{"formula": "Ti₉Pt₇N₂", "sg": "Pm3̄m", "xc": "PBEsol", "formation energy [eV atom⁻¹]": -1.1}
{"formula": "Ni₃₀OsSi₉", "sg": "Cm", "xc": "r²SCAN", "largest local moment [μB]": 0.89, "net magnetization [T]": 0.19, "modulus of the electron spin polarization P(EF) [%]": 55}
{"formula": "Tl₂SiF₆", "sg": "P6₃mc", "xc": "r²SCAN", "formation energy [eV atom⁻¹]": -2.9}
{"formula": "Ta8As3Se", "sg": "P4mm", "xc": "r2SCAN+rVV10", "crystallographic density Dx [g cm⁻³]": 13.58, "energy relative to the most stable decomposition products [meV atom⁻¹]": 55, "cohesion energy [eV atom⁻¹]": 7.01, "density of states at the Fermi energy [per eV per atom]": 0.35}
{"formula": "RbSc₂Ti₃N₆", "sg": "P3̄m1", "xc": "r²SCAN", "crystallographic density Dx [g cm⁻³]": 4.86, "energy relative to the most stable decomposition products [meV atom⁻¹]": 15, "cohesion energy [eV atom⁻¹]": 6.02, "density of states at the Fermi energy [per eV per atom]": 0.11}
{"formula": "Ca₈Ge₁₁MoO₃₂", "sg": "C2", "xc": "r²SCAN", "crystallographic density Dx [g cm⁻³]": 4.68, "energy relative to the most stable decomposition products [meV atom⁻¹]": 35, "cohesion energy [eV atom⁻¹]": 5.36}
{"formula": "Sc₆C₄O", "sg": "C2/m", "case": "Heᵢ center", "xc": "r²SCAN", "remark": "in a cell of 22 atoms", "binding energy of an extra helium atom to the host lattice [eV]": -0.49, "relaxation volume Ω_rel of an interstitial helium atom [Å3]": 2.1}
{"formula": "LiMgBeSi₂B₁₁", "sg": "Cmc2₁", "xc": "r²SCAN", "theoretical energy gap [eV]": 1.6}
{"formula": "NdCuBi₂", "sg": "P4/nmm", "xc": "r2SCAN+rVV10", "mean atomic volume [Å³/atom]": 25}
{"formula": "ScHfFe₄", "sg": "P6₃mc", "xc": "r²SCAN", "crystallographic density Dx [g cm⁻³]": 8.50, "energy relative to the most stable decomposition products [meV atom⁻¹]": 18, "cohesion energy [eV atom⁻¹]": 5.05, "density of states at the Fermi energy [per eV per atom]": 0.32}
{"formula": "ZnWN₂", "sg": "P6₃/mmc", "xc": "r²SCAN", "formation energy [eV atom⁻¹]": -0.4}
{"formula": "KPtGa₆", "sg": "P4/nbm", "xc": "r²SCAN", "incompressibility [GPa]": 23}
{"formula": "TaSbO₄F₂", "sg": "P3̄m1", "xc": "HSE06", "theoretical min. direct gap [eV]": 4.92}
{"formula": "LiVMoO₆", "sg": "C2/m", "xc": "r2SCAN+rVV10", "formation energy [eV atom⁻¹]": -2.3}
{"formula": "TaReO6", "sg": "Cmme", "xc": "HSE06", "theoretical min. direct gap [eV]": 2.96}
{"formula": "YAgO2", "sg": "R-3m", "xc": "evGW0", "theoretical energy gap [eV]": 4.6}
{"formula": "Li₁₄Zn₁₂N₁₃", "sg": "P1", "case": "(1 0 0)-oriented surface", "xc": "r²SCAN", "E_surf [J/m²]": 1.2}
{"formula": "LiCa₂Mg₂AlN₄", "sg": "C2/m", "xc": "r²SCAN", "ε_elec from r2SCAN": 5.03}
{"formula": "Li₂Rh₃Sn", "sg": "P3̄m1", "xc": "r2SCAN+rVV10", "crystallographic density Dx [g cm⁻³]": 8.88, "energy relative to the most stable decomposition products [meV atom⁻¹]": 120, "cohesion energy [eV atom⁻¹]": 4.34, "density of states at the Fermi energy [per eV per atom]": 0.50}
{"formula": "CaB₂C₄", "sg": "Amm2", "xc": "HSE06", "mean atomic volume [Å³/atom]": 11}
{"formula": "NbRe", "sg": "Pm-3m", "xc": "r²SCAN", "formation energy [eV atom⁻¹]": -0.4}
{"formula": "TiTa₃Si₂", "sg": "F222", "case": "(1 1 1)-oriented surface", "xc": "r²SCAN", "E_surf [J/m²]": 2.9}
{"formula": "Pb₈Tc₂O₁₁", "sg": "P4/nnc", "xc": "r²SCAN", "shear modulus [GPa]": 13, "Young's modulus [GPa]": 34}
{"formula": "RhVO₄", "sg": "Cmcm", "xc": "r2SCAN+U", "net spin moment [μB/atom]": 0.0}